First-principles data

[PBEsol] edgarbaileyite (Hg6Si2O7), +1% uniaxial strain along [010]: harmonic average of the effective mass of holes over crystal directions = 0.726 m_e
[PBE] Ca2CrO2Cl2 (No. 139) (remark: not the ground state): harmonic average of the effective mass of holes over crystal directions = 1.986 m_e, maximum spin magnetic moment on a single atom = 3.400 Bohr magnetons
[PBE+D3] Na3AuBr4 (I4/mmm): harmonic average of the effective mass of holes over crystal directions = 0.548 m_e
[rev-vdW-DF2] Mo2SeTe3 (P3m1), +1.2% biaxial strain in the (0001) plane: harmonic average of the effective mass of holes over crystal directions = 1.406 m_e, energy difference ΔE with respect to the unstrained lattice = 3.274 meV atom⁻¹, average in-plane normal stress (+ tensile, − compressive) = 1.879 GPa